Computed values

gaseous Mo(CO)2⁺, sextet, cation of: dicarbonylmolybdenum
functional: B2GP-PLYP-D3(BJ)//ωB97X-D3(BJ)
electronic energy of the quartet relative to the sextet: 0.13 eV

gaseous FeBr2(CO)⁺, sextet, cation of: dibromo(carbonyl)iron
functional: r²SCAN-D4//ωB97X-D3(BJ)
remark: the quartet is spin-contaminated, so the true gap may differ much
electronic energy of the quartet relative to the sextet: 0.77 eV